Calculated properties

r2SCAN meta-GGA gives interstitial H at the Σ5 (310)[001] symmetric tilt grain boundary in bcc Mo (one H atom per 0.31 nm² of boundary, pulled along its normal at 0 K with the lateral lattice held, 52-site bicrystal 5.2 Å across at its narrowest with boundaries 13 Å apart, strain counted from the clean bicrystal's length, tension positive) (remark: not fully relaxed) a σn at ε = 10.5% of 16.6 GPa and a σn at ε = 12% of 17.7 GPa.